DFT results

* monoclinic ZrO2 (P21/c), Ca on Zr's site next to Ta on Zr's site, charge -2, spin 1/2, about C1 symmetry, nucleus: Zr with 7 O at 2.07 to 2.27 Å, 3.46 Å from the atom with the most spin: HSE (remark: hardly checked against measurements for such a metal; the isotropic part lacks core polarization) ⁹¹Zr anisotropic hyperfine coupling constant b (A∥ = a + 2b) -0.53 MHz